First-principles data

Q: What does HISS give for Mg₂CdZn₂Se₅ (#119)?
A: The calculated VBM–CBM gap is 3.0 eV.

Task: estimate the DFT (PBEsol) result for CsRbCu₂BrCl₃ (#8).
Answer: atomic volume 27 Å³ per atom

Q: What does hybrid DFT (HSE06) give for TaSi₂C₃ (#186)?
A: The atomic volume is 12 Å³ per atom.

Task: estimate the DFT (r2SCAN) result for CrCo₃ (#221).
Answer: electronic density of states near the Fermi level (within about 0.4 eV) 0.925 states/eV per atom, spin polarization ratio near the Fermi energy -15.18 %, Γ-point frequency of the computational cell's topmost phonon branch 316.4 cm-1 and highest spin moment of any atom 3.034 μB

Task: estimate the DFT (PBEsol) result for Nb2RuMo (Pmmm).
Answer: electronic density of states near the Fermi level (within about 0.2 eV) 0.754 states/eV per atom, mean carrier speed at the Fermi energy 4.136 10⁵ m/s, Voigt–Reuss–Hill shear modulus 94.53 GPa, Young's modulus E in the Hill approximation 251.2 GPa, polycrystalline Poisson's ratio ν (Hill average) 0.328 and polycrystalline longitudinal sound velocity 6.066 km s⁻¹

Task: estimate the WC result for Li₅GaO₄ (#10) (same cell size and shape as Li₅InO₄).
Answer: calculated VBM–CBM gap 2.8 eV

Q: What does PBEsol0 give for Cd₂Hg₂ZnS₅ (#119) (-1.5% isotropic strain within the (001) plane)?
A: The calculated VBM–CBM gap is 2.1 eV.

Q: What does HISS give for MgCu2Ga (P4/mmm) (+2.4% shear strain between [100] and [001])?
A: The electronic density of states near the Fermi level (within about 0.2 eV) is 0.220 states/eV per atom, the mean carrier speed at the Fermi energy is 12.34 10⁵ m/s, the strain energy per atom is 1.639 meV/atom and the tangential stress is 1.628 GPa.

Q: What does DD-r2SCANH give for orthorhombic beta-LiAlO₂?
A: The calculated VBM–CBM gap is 9.2 eV.

Q: What does DFT (r2SCAN) give for VMoGe₄ (#12)?
A: The atomic volume is 15 Å³ per atom.

Task: estimate the hybrid DFT (HSE06) result for In4Al2PSb5 (P3m1).
Answer: atomic volume 31 Å³ per atom

Task: estimate the DFT (PBEsol) result for NaCl-type BAs.
Answer: formation enthalpy 0.8 eV/atom